DFT results

When the reaction La* + DME(g) → La(DME)* (DME = 1,2-dimethoxyethane) at a top La atom (originally bonded to 9 F) on LaF3(0001) slab (1.33 nm² supercell) is calculated with r2SCAN+rVV10 (remark: not checked against measurements), the reaction energy of the ligand's uptake is -1.22 eV. We ran rev-vdW-DF2 on adsorbed ZnCl2 on Rh(111) (remark: this method missed its lab check; some starts fell apart, so it may be short-lived) and found that its adsorption energy (negative if bound) is -1.86 eV and its formation energy (against Zn(s), HCl(g) and H2(g)) is -2.65 eV. When bilayer MoSe2 (0° twist, halfway between AbA BcB and AbA CaC) (P_⊥ = 0.5 GPa, sites bottom → top, anions uppercase) is calculated with optB86b-vdW (remark: not checked against measurements; sensitive to the choice of valence shells), the energy (enthalpy) relative to AbA BcB stacking is 20.23 meV per unit cell and the interlayer spacing between the facing atomic planes is 3.221 Å. When tetrakis(dimethylamido)hafnium adsorbed on unpassivated a-HfO2 slab without adsorbates (surface cell area 1.19 nm²) is calculated with transition-state theory on ωB97M-V//r2SCAN+rVV10 (remark: not checked against measurements; one patch of a glass that a learned potential made; the adsorbed molecule has a nearly broken bond), the Arrhenius activation energy of molecular desorption (250 °C) is 4.00 eV, the log10 of the rate constant of molecular desorption in s⁻¹ (150 °C) is -24.4, the log10 of the rate constant of molecular desorption in s⁻¹ (250 °C) is -15.2, the log10 of the rate constant of molecular desorption in s⁻¹ (350 °C) is -9.1 and the log10 of the rate constant of molecular desorption in s⁻¹ (450 °C) is -4.6.